DFT results

[PBEsol + Landauer transport] the fcc Cu(111) / 12 C atoms per nm² / fcc Cu(111) junction, listed from the bottom up, close-packed rows parallel, the two leads twinned (remark: the same calculation in r2SCAN missed its lab check on sharp joins of pure metals; an idealized interface; a lower structure may exist): specific resistance = 0.806 fΩ m², mean electron reflection probability = 47.3 %, areal Landauer conductance = 0.5872 ×10¹⁵ S/m²
[LAK + Landauer transport] Σ9 (111)/(-1-15)[1-10] asymmetric tilt grain boundary in rock-salt HfN (remark: the same calculation in r2SCAN missed its lab check on pure metals' clean boundaries; a lower structure may exist): specific resistance = 1.83 fΩ m², 1 − T̄ for electrons incident from the (111) grain (T̄ = mean transmission probability) = 68.7 %, 1 − T̄ for electrons incident from the (-1-15) grain (T̄ = mean transmission probability) = 66.3 %, areal Landauer conductance = 0.3683 ×10¹⁵ S/m²